DFT results

C35H38O5 (P1) | DFT (r2SCAN) | r²SCAN energy gap without spin-orbit interaction 4.07 eV